Computed values

orthorhombic FePbCO₄ (space group #64) by PBE+U -> cell parameter a 11.85 Å, b lattice parameter 9.763 Å, lattice constant c 6.515 Å
tetragonal AlGaNiRu (space group #99), (001)-plane biaxial strain: -2% by GGA-PBEsol -> cell parameter a 2.927 Å, lattice constant c 5.762 Å, density 8.629 g/cm^3, mean nearest-neighbour (NN) spacing 2.509 Å, shortest Ni–neighbor distance in the first coordination shell 2.495 Å, maximum first-shell Ni–neighbour separation r_max 2.927 Å